{"formula": "single interstitial Sr atom in a-InGaZnO4", "case": "charge +2, Fermi level at mid-gap, mean over cells' lowest sites", "xc": "r2SCAN+rVV10 on r2SCAN geometries", "remark": "not checked against measurements; a learned potential made the glass", "formation energy in the Sr-rich limit (bulk Sr reference) [eV]": -6.13, "solution energy relative to an isolated Sr atom [eV]": -8.11}
{"formula": "cubic Cu", "sg": "Fm-3m", "case": "Na_Cu defect", "xc": "RPBE on r2SCAN geometries", "remark": "not checked against measurements", "Na defect formation energy (reference: elemental bulk Na) [eV]": 1.43}
{"formula": "OSG network (SiCOH) of composition Si27C18O45H54 with 1.5 silicon atoms per CH3 group", "case": "one CO molecule, at one cell's lowest site, centred 2.99 Å from the nearest atom of the undisturbed glass, closest contact C to H 2.83 Å", "xc": "r2SCAN+rVV10", "remark": "not checked against measurements; the glass is a bond-switching model", "solution energy E_sol (gas-phase reference, negative = bound) [eV]": -0.31, "solution-energy zero-point correction ΔE_ZPE [eV]": 0.03}
{"formula": "methyl-terminated OSG (SiCOH) with Me/Si ≈ 0.33 (Si30C10O55H30 cell)", "case": "one H2 molecule, at one cell's lowest site, centred 2.97 Å from the nearest atom of the undisturbed glass, closest contact H to O 2.78 Å", "xc": "PBE0-D3(BJ) on r2SCAN+rVV10 geometries", "remark": "not checked against measurements; the glass is a bond-switching model", "solution energy E_sol (gas-phase reference, negative = bound) [eV]": -0.13}